Computed values

| formula | case | theory | remark | core-level Ga 2p binding-energy shift (relative to its element's mean in the defect-free film) [eV] |
|---|---|---|---|---|
| amorphous gallium zinc oxide with an atomic Ga:Zn ratio of 5:1 | Ga atom (with a share of the trapped electrons; neighbours O at 1.87, 1.89 and 1.95 Å; nearest metal Ga at 2.39 Å; 4.68 Å from the defect) at interstitial H (charge -1; as a hydroxyl; nearest metals Ga at 2.4 Å, Zn at 2.5 Å, Zn at 2.5 Å, Ga at 2.6 Å and Ga at 2.7 Å) | HSE06 ΔSCF on r2SCAN geometries | not checked against measurements; a learned potential made the glass; metals trap two of the electrons; includes a lasting rearrangement of the glass; without the cell's charged background, about 0.2 eV higher per unit of positive charge | -0.25 |